| formula | symmetry | case | theory | result |
|---|---|---|---|---|
| K3AgBr4 | Pm-3m | - | optB86b-vdW | mean atomic volume 32 Å^3/atom |
| K3Au3P2 | R-3m | - | G0W0 with the Wannier-Mott model (from r2SCAN) | lowest zero-momentum exciton energy EX (G0W0/BSE) 1.88 eV |
| CsNb2HO5 | P41 | - | r²SCAN | magnetic moment 0.0 μB per atom |
| LiBeGe | P-6m2 | - | GGA-PBEsol | mean atomic volume 13 Å^3/atom |
| Lu6(BO3)4(CO3)2(C2O4) | P21/c | gap: HSE06, wavelength: 420, thickness: 500 | r2SCAN with independent particles and HSE06's gap, at long wavelengths | independent-particle refractive index in the long-wavelength limit 1.70; long-wavelength birefringence in the independent-particle approximation 0.035 |
| Li2Sr2H5Cl | P4mm | - | r²SCAN | mean atomic volume 14 Å^3/atom |
| chalcopyrite ZnSiP2 | - | - | HSE | magnetic moment 0.0 μB per atom |
| SrMg2Se3 | Cmc21 | - | r²SCAN | maximum longitudinal piezoelectric modulus e_max 0.94 C/m²; piezoelectric charge coefficient d33 along the direction of its maximum 45.1 pC/N; maximum longitudinal piezoelectric voltage coefficient 319.7 mV m/N; largest shear piezoelectric strain coefficient in any orientation 50.8 pC/N; hydrostatic piezoelectric coefficient dh 13.1 pC/N; maximum thickness-extensional electromechanical coupling coefficient k_t² 18.6 % |